Computed values

[LDA] LiCuHgSiS4 (I-4, No. 82): electron effective mass = 0.21 m_e
[HSE06] In2AlP2As (P3m1, No. 156), (0001) plane strained biaxially by +1.6%, remaining dimensions unchanged: electron effective mass = 0.10 m_e
[LDA] Rb3Cl2Br (P-3m1, No. 164): electron effective mass = 0.37 m_e
[PBEsol+D3(BJ)] anticotunnite Li2O, uniaxial strain ∥ [001]: +1.5% (remark: doubtful: the differences between the cells may be largely numerical noise or rounding): electron effective mass = 0.75 m_e
[PBEsol] Rb2GeBr2I2 (I4/mmm, No. 139), -1% isotropic strain within the (001) plane: electron effective mass = 0.15 m_e
[r2SCAN] CsMg4SbAs2 (P4/mmm, No. 123), +2% isotropic strain within the (100) plane: electron effective mass = 0.23 m_e
[HSE06] CsI3 (R-3m, No. 166): electron effective mass = 0.89 m_e
[HSE06] AgZnNbO4 (I-4, No. 82): electron effective mass = 0.62 m_e
[rVV10] HfCl4 (P2/c, No. 13), +2% isotropic strain within the (001) plane: electron effective mass = 2.50 m_e
[EV93] Pb2MgSe3 (Immm, No. 71), (001) plane strained biaxially by +3%, remaining dimensions unchanged: electron effective mass = 0.23 m_e
[r2SCAN+rVV10] Tl2SnF2Cl4 (C2/m, No. 12), -1% isotropic strain within the (001) plane: electron effective mass = 0.77 m_e
[HSE12] La2Si2O7 (C2/m, No. 12): electron effective mass = 0.58 m_e
[PBEsol] Hg2Mg3S4Se (R3m, No. 160), strained +4.5% in shear between [11-20] and [0001]: electron effective mass = 0.10 m_e
[r2SCAN] SrAs2O6 (P-31m, No. 162), under 7.5 GPa: electron effective mass = 0.48 m_e
[PBEsol] ZrSiC2 (P3m1), -0.75% biaxial strain in the (0001) plane (remark: doubtful: the gap is so narrow that the bands may be inverted): electron effective mass = 0.28 m_e
[r2SCAN+D3(BJ)] ScCuP2Se6 (P-31c): electron effective mass = 1.28 m_e